Computed values

MACE-MPA-0 (machine-learned potential) predicts that neutral H at an interstitial site (H_i) in NiCu3 in I4/mmm, no. 139 (32-atom cell, Cu-rich) has a formation energy E_f of -0.06 eV.

DFT-r2SCAN predicts that neutral N at an interstitial site (N_i) in Ir3CuAl4 in P4/mmm, no. 123 (32-atom cell, from the pure elements) has a formation energy E_f of 0.72 eV.

DFT-r2SCAN gives a neutral Ba vacancy in BaInP in P4/nmm (24-atom cell, from the pure elements) a formation energy E_f of 5.41 eV.

revTPSS predicts that a neutral Cs vacancy (V_Cs) in Cs2MgCrH6 in P-3m1, no. 164 (30-atom cell, from the pure elements) (remark: doubtful: it includes the strain energy of another functional's geometry) has a formation energy E_f of 0.97 eV.

DFT-HSE06 predicts that neutral Ta on the W site (Ta_W) in Ta5W in Cmmm, no. 65 (24-atom cell, Ta-rich) (remark: doubtful: it includes the strain energy of another functional's geometry) has a formation energy E_f of -0.03 eV.

DFT-HSE06 gives neutral Zn on the Ag site (Zn_Ag) (14-fold site) in ScAg8Zn4 in C2/m, no. 12 (26-atom cell, from the pure elements) (remark: doubtful: it includes the strain energy of another functional's geometry) a formation energy E_f of -0.06 eV.

PET-OMAD-S (machine-learned potential) gives a neutral C vacancy (next to 3 Nb and 1 Si) in NbSiC2 in Pmn21 (32-atom cell, from the pure elements) a formation energy E_f of 1.05 eV.

DFT-PBEsol gives a neutral Co-on-Ni antisite (site 1 of 3) in Co3Ni5 in P2/m (32-atom cell, Ni-rich) a formation energy E_f of 0.03 eV.

PET-OMat-S (machine-learned potential) predicts that neutral Sc on the Sb site (Sc_Sb) in Sc3C2Sb in P6_3/mmc, no. 194 (36-atom cell, from the pure elements) has a formation energy E_f of 1.05 eV.

DFT-r2SCAN predicts that neutral Te on the Se site (Te_Se) (site 1 of 2) in PtSeTe in P-3m1, no. 164 (36-atom cell, from the pure elements) (remark: doubtful: it includes the strain energy of another functional's geometry) has a formation energy E_f of 0.13 eV.

r2SCAN+D3(BJ)-ATM gives neutral Ag on the In site (Ag_In) (site 1 of 2) in AgIn in P6/mmm, no. 191 (36-atom cell, In-rich) a formation energy E_f of 0.45 eV.

DFT (LDA) predicts that neutral Au on the Hf site (Au_Hf) in Hf2Au8Zn in C2/m, no. 12 (33-atom cell, from the pure elements) (remark: doubtful: it includes the strain energy of another functional's geometry) has a formation energy E_f of 2.42 eV.

vdW-DF-cx gives neutral Bi on the Te site (Bi_Te) (6-fold site) in BiTeO4 in Cc, no. 9 (24-atom cell, from the pure elements) (remark: doubtful: it includes the strain energy of another functional's geometry) a formation energy E_f of 2.30 eV.

DFT-PBEsol gives neutral Mg on the Eu site (Mg_Eu) in EuMg2Sb2 in P-3m1, no. 164 (30-atom cell, from the pure elements) a formation energy E_f of 2.10 eV.

DFT-PBEsol gives a neutral Fe-on-Pd antisite (next to 4 Fe and 8 Pd) in FePd7 in I4/mmm (32-atom cell, Fe-rich) a formation energy E_f of -0.19 eV.

DFT-PBEsol gives neutral Co on the Y site (Co_Y) in LaYCo2 in Amm2, no. 38 (28-atom cell, from the pure elements) a formation energy E_f of 2.32 eV.

DFT-HSE06 predicts that a neutral Sc interstitial in ScAg8 in I4/mmm (27-atom cell, Ag-rich) (remark: doubtful: it includes the strain energy of another functional's geometry) has a formation energy E_f of 4.90 eV.

DFT-r2SCAN gives a neutral Si vacancy (V_Si) (site 4 of 7) in Sn2Ge3Si7 in Pm, no. 6 (24-atom cell, from the pure elements) a formation energy E_f of 2.53 eV.

r2SCAN+D3(BJ) predicts that neutral N on the Ga site (N_Ga) in Zr10Ga6N in P-31m, no. 162 (34-atom cell, from the pure elements) has a formation energy E_f of -0.16 eV.

DFT-r2SCAN gives a neutral Pt vacancy (V_Pt) in PtCuAl2 in Fm-3m, no. 225 (32-atom cell, from the pure elements) a formation energy E_f of 3.00 eV.

DFT-HSE06 predicts that neutral Pd on the Al site (Pd_Al) in ordered PdIn0.75Al0.25 in P4/mmm, no. 123 (32-atom cell, from the pure elements) (remark: doubtful: it includes the strain energy of another functional's geometry) has a formation energy E_f of 1.31 eV.

DFT-HSE06 gives a neutral P-on-Ga antisite (site 2 of 3) in InGa5P4As2 in C222 (24-atom cell, from the pure elements) (remark: doubtful: it includes the strain energy of another functional's geometry) a formation energy E_f of 3.17 eV.

TM gives a neutral Ca interstitial in CaZnAsH in R-3m (56-atom cell, from the pure elements) (remark: doubtful: it includes the strain energy of another functional's geometry) a formation energy E_f of 1.89 eV.

DFT (LDA) predicts that a neutral In vacancy (V_In) (3-fold site) in InAlO3 in R3, no. 146 (40-atom cell, from the pure elements) (remark: doubtful: it includes the strain energy of another functional's geometry) has a formation energy E_f of 7.99 eV.